DFT results

r²SCAN+rVV10 predicts that MgGaBi₂ [P4/mmm, no. 123] has a permittivity at 633 nm (ε1) of -9.4 and a permittivity at 633 nm (ε2) of 20.

r2SCAN meta-GGA gives Sc3ZnGa [Cmcm] a states at the Fermi level per eV per atom of its element (Sc 3d) of 0.80, a states at the Fermi level per eV per atom of its element (Zn 3d) of 0.013, a states at the Fermi level per eV per atom of its element (Ga 4s) of 0.008 and a states at the Fermi level per eV per atom of its element (Ga 4p) of 0.10.